DFT results

When triclinic Ga2HgO2Se2 (P1, no. 1) is calculated with PBEsol (remark: without LO-TO splitting), the highest phonon wavenumber at q = 0 (without LO–TO splitting) is 648 cm⁻¹. We ran HSE06 on rhombohedral In2LaTlCl6 (R3, no. 146) and found that its formation energy from the elements is -1.59 eV/atom. We ran PBEsol on orthorhombic ordered In0.25Al0.75P (Amm2, no. 38) (on the lattice of GaAl3P4) and found that its me* is 0.32 m_e. When Bi2Ge2Se7 (C2/m) is calculated with WC, the calculated bandgap energy is 0.00 eV.